DFT results

We ran r2SCAN meta-GGA on barium dititanate (space group C2) and found that its incompressibility is 132 GPa.

When Sc₃TaN₄ (space group Cmmm) is calculated with r2SCAN+rVV10, the incompressibility is 252 GPa.

When Ca₃Ga₃Al (space group C2/m) is calculated with r2SCAN meta-GGA, the incompressibility is 47 GPa.

When Y₃Pd₂ (space group R3̄) is calculated with r2SCAN+rVV10, the incompressibility is 73 GPa.

When Ge(SeO₃)₂ (space group P2₁/c) is calculated with r2SCAN+D4, the incompressibility is 44 GPa.

When CoGa₃ (space group P4₂/mnm) is calculated with r2SCAN meta-GGA, the incompressibility is 113 GPa.

When Ti₂Co₅GaB₂ (space group P4/mbm) is calculated with r2SCAN meta-GGA, the incompressibility is 228 GPa.

When Pb₃GeTe₄ (space group P4/mmm) is calculated with r2SCAN+rVV10, the incompressibility is 46 GPa.

We ran r2SCAN meta-GGA on Ba7PbRu16O48 (space group P-31m) and found that its incompressibility is 99 GPa.

In the lab, RhAs3 (Im-3) shows a bulk modulus of 130 GPa (skutterudite). When RhAs3 (space group Im-3) is calculated with r2SCAN meta-GGA, the incompressibility is 128 GPa.

When LiSc(CN2)2 (space group Pbcn) is calculated with r2SCAN+rVV10, the incompressibility is 76 GPa.

We ran r2SCAN meta-GGA on In₈Tc(PF₆)₇F₆ (space group P1) and found that its incompressibility is 12 GPa.